Computed values

r²SCAN with HSE06 band edges run on SnNb2O6 (space group C2/c), Cl on O's site, site 8f at 0.07 0.08 0.59 (remark: further charges may be stable) finished: spectral width of the emission at room temperature (h⁺ capture, initial q = 0) = 0.50 eV
r²SCAN run on BiScRuO6 (space group P-31c), (0001) surface, ending in half a plane of Bi over 3 O finished: displacement of surface bismuth atoms away from the middle of the slab = -0.25 Å
r²SCAN run on Al1 Ba1 Ge1 (space group P-6m2), (10-10) surface, terminated by half a layer of Ba over Al and, on the other side, terminated by half a layer of Ba over Ge finished: average surface energy of the two slab faces = 0.79 J/m², mean tensile surface stress τ (in-plane average) = 0.5 N/m
r²SCAN run on YScAl4 (space group F-43m), (100) surface, ending in half a plane of Sc over 2 Al finished: WF = 3.60 eV
r²SCAN with HSE06 band edges run on ordered MgSe0.5S0.5 (space group R-3m), Co_Mg finished: zero-phonon transition energy for hole capture by the q = -1 defect = 1.89 eV, relaxation energy E_rel (hole capture, initial charge -1) = 0.54 eV, mean phonon energy Eph for capture of a hole by the -1 charge state = 27 meV, lower-bound Huang-Rhys factor for capture of a hole by the defect with charge -1 = 20.1, classical barrier ΔEb for non-radiative hole capture in the -1 charge state = 0.84 eV, luminescence peak if a centre of charge -1 captures a hole radiatively = 1.35 eV
r²SCAN+U+rVV10 run on Ag3 Br8 Mn1 (space group C2/m) finished: single-layer total magnetization = 4 μB per formula unit, single-layer thickness (outermost atoms, center to center) = 3.19 Å, single-layer strain on separation from the parent crystal = -0.3 %, layer-to-layer distance in the crystal = 6.03 Å, d_min (interlayer, atom to atom) = 3.47 Å
r²SCAN with HSE06 band edges run on thortveitite-type magnesium pyrophosphate, Li_Mg, under the most favorable growth conditions for the defect (remark: further charges may be stable) finished: formation energy at the VBM for charge state 0 = 1.52 eV, formation energy at the VBM for charge state -1 = 3.36 eV
HSE06 run on alpha-quartz silica (space group P3221), F_O–As_Si finished: transition level ε(2+/0) measured from the VBM = 1.78 eV, transition level ε(2+/0) measured down from the CBM = 6.00 eV, transition level ε(0/2-) measured from the VBM = 6.97 eV, transition level ε(0/2-) measured down from the CBM = 0.82 eV
r²SCAN run on Ir1 O5 V1 (space group C2/c) finished: magnetic moment = 0.00 μB per atom
r²SCAN run on Ca3Rh8B6 (space group Fmmm), dilute Zn solute (remark: it replaces B; with a chemical potential of -1.11 eV for the replaced atom) finished: ΔH_sol (elemental solute reference) = 0.14 eV
HSE06 run on La0.75Lu1.25O3 (space group Ia-3), random mixed crystal finished: calculated band gap = 5.01 eV
r²SCAN run on Ni1 P1 Y1 (space group P63/mmc), (10-10) surface, terminated by 0.5 Y (out of 2 Y) over Ni (out of NiP), P (out of NiP), 1.5 Y (out of 2 Y) and NiP finished: directionally averaged tensile surface stress = -0.6 N/m